orthorhombic Na2MgI4 (No. 62)
functional: diffusion Monte Carlo on cohesion (with LDA's fixed nodes, against r2SCAN)
DMC correction to the cohesive energy: 0.09 eV/atom

tetragonal Ca4Sb2Te (No. 122)
functional: diffusion Monte Carlo on cohesion (with LDA's fixed nodes, against r2SCAN+rVV10)
DMC correction to the cohesive energy: -0.31 eV/atom

tetragonal Ca4SbAsO (No. 107)
functional: diffusion Monte Carlo on cohesion (with LDA's fixed nodes, against r2SCAN+rVV10)
DMC correction to the cohesive energy: -0.40 eV/atom

rhombohedral Ba3(AsO4)2 (tribarium diarsenate) (No. 166)
functional: diffusion Monte Carlo on cohesion (with LDA's fixed nodes, against r2SCAN)
DMC correction to the cohesive energy: -0.01 eV/atom

cubic Y4C3 (No. 220)
functional: diffusion Monte Carlo on cohesion (with LDA's fixed nodes, against r2SCAN+rVV10)
DMC correction to the cohesive energy: -0.04 eV/atom

rhombohedral ZrI2 (zirconium(II) iodide) (No. 160)
functional: diffusion Monte Carlo on cohesion (with LDA's fixed nodes, against r2SCAN+rVV10)
DMC correction to the cohesive energy: -0.02 eV/atom

CdClF (P213)
functional: diffusion Monte Carlo on cohesion (with LDA's fixed nodes, against r2SCAN)
DMC correction to the cohesive energy: -0.08 eV/atom

B3 beryllium monosulfide
functional: diffusion Monte Carlo on cohesion (with LDA's fixed nodes, against r2SCAN)
DMC correction to the cohesive energy: -0.20 eV/atom

cubic Be6As3P (No. 206)
functional: diffusion Monte Carlo on cohesion (with LDA's fixed nodes, against r2SCAN)
DMC correction to the cohesive energy: -0.29 eV/atom

trigonal Ca7Zr3Sb2O18 (No. 143)
functional: diffusion Monte Carlo on cohesion (with LDA's fixed nodes, against r2SCAN)
DMC correction to the cohesive energy: -0.06 eV/atom

rhombohedral NaSbTe2 (No. 166)
functional: diffusion Monte Carlo on cohesion (with LDA's fixed nodes, against r2SCAN)
DMC correction to the cohesive energy: 0.02 eV/atom

Ba6Mg7H26 (Immm)
functional: diffusion Monte Carlo on cohesion (with LDA's fixed nodes, against r2SCAN)
DMC correction to the cohesive energy: -0.01 eV/atom